Simulation summary

Mg diffusion along the coincidence interface of Cu(111) with N-terminated wurtzite AlN(000-1) (13:9 lattice match, 13.9° rotation, strains of -2.2% and -2.2% in AlN) was studied in GGA-PBEsol (remark: the same calculation in r2SCAN missed its lab check; an idealized interface; the cell's two interfaces act on each other across the thin layer), where its energy of the substitutional Mg above the most stable state of Mg there equals 0.14 eV, its energy of the pair of substitutional Mg and a vacancy on Cu sites above the most stable state of Mg there equals 0.65 eV and its energy of the Mg interstitial or interstitialcy above the most stable state of Mg there equals 0.00 eV.

Within rev-vdW-DF2//r2SCAN+rVV10, the reaction Fe* + 2 Cl* + 2 HI(g) → Fe vacancy + FeI2(g) + 2 HCl(g) at a top Fe atom (originally bonded to 5 Cl) on FeCl2 (10-14) (1.50 nm² surface cell) (remark: r2SCAN+rVV10 missed its lab check on which materials etch; includes a rearrangement of the surface; its electronic state is in doubt; the vacancy's form may be peculiar to r2SCAN+rVV10) is found to have an overall reaction energy per atom removed of 1.33 eV.

Ga on Si's site at the threading edge (a-type) dislocation in SiC (P63mc) (4H polytype, Burgers vector 1/3⟨11-20⟩, line along [0001], glide plane (1-100), lowest core structure found, one defect per 10.1 Å of line) was studied in dielectric-dependent r2SCAN hybrid on r2SCAN geometries (remark: the same calculation in r2SCAN missed its lab check in Si; may not be converged with the cell's size; a better reconstructed core would probably bind less), where its binding energy to the dislocation (positive if they attract, charge -1) equals 1.39 eV.

Within r2SCAN+rVV10, the reaction Hf-O + HCl → Hf-Cl + H-O of one molecule with one Hf-O bond in Hf2Si2O5N2 in non-crystalline form (at one 2.02 Å bond picked for a low transition state, with the attacked Hf bonded to 3 O and 2 N, and the leaving O to 1 Si and 1 Hf at an angle of 104° to the bond) (remark: a learned potential made the glass) is found to have a calculated gap of the cell at Γ (before the molecule comes) of 3.23 eV and a calculated gap of the cell at Γ (with the molecule beside it, before it reacts) of 3.24 eV.

Within PBEsol ΔSCF on r2SCAN+rVV10 geometries, a C atom (in CH3; bonded to 3 H, and to 3 W of the surface) of the adsorbed product of the step AlMe3 → AlMe2* + Me* on W(110) with one threefold-site O atom per two top-layer W atoms (2×1 periodicity) (surface coverage 0.88 nm⁻²) (remark: its lab check passed, but had no case like this; the product may have lower forms) is found to have a core-level C 1s binding energy (from the Fermi level, calibrated to one measured line) of 284.02 eV.

the gas-phase dissociative ionization e⁻ + Ti(NMe2)(OH)2 → Ti(OH)2 + NMe2⁺ (rearranged) + 2 e⁻ was studied in B2GP-PLYP-D3(BJ)//ωB97X-D3(BJ) (remark: not checked against measurements), where its thermochemical threshold energy at 0 K equals 9.27 eV.

Within harmonic transition-state theory on RPBE//rev-vdW-DF2, cyclo[CCHCH2CHCHCHCHCH]* + O* → cyclo[CCCH2CHCHCHCHCH]* + OH* on Rh(100) is found to have a log10 of the forward rate constant in s⁻¹ (200 °C, per site at unit coverages) of 1.9, a log10 of the forward rate constant in s⁻¹ (300 °C, per site at unit coverages) of 3.7, a log10 of the forward rate constant in s⁻¹ (400 °C, per site at unit coverages) of 5.0 and a log10 of the backward rate constant in s⁻¹ (300 °C, per site at unit coverages) of 2.1.

Within r²SCAN, the 15 O atoms (those within 4 Å of the defect) at an O vacancy holding one H (charge +1; as H on metal; the missing O was bonded to 1 In and 3 Zn; nearest metals In at 1.8 Å, Zn at 2.1 Å, Zn at 2.2 Å, Zn at 2.2 Å and In at 3.3 Å) in amorphous In-Zn oxide (In:Zn = 1:3) (remark: not checked against measurements; a learned potential made the glass; without the cell's charged background, about 0.2 eV higher per unit of positive charge) is found to have a mean initial-state O 1s binding-energy shift (relative to the same atoms without the defect) of 0.06 eV.